Calculated properties

r2SCAN+U+V (U and V by linear response) gives Sr3Co2O5Br2 in Imm2 (element: Co) a maximum local magnetic moment (r2SCAN+U+V) of 2.90 μ_B.
r2SCAN+U+V (U and V by linear response) predicts that AgMn2AlTe4 in C2 (element: Mn) has a maximum local magnetic moment (r2SCAN+U+V) of 4.53 μ_B.
r2SCAN+U+V (U and V by linear response) gives FeF3 in P6322 (element: Fe) a maximum local magnetic moment (r2SCAN+U+V) of 4.10 μ_B.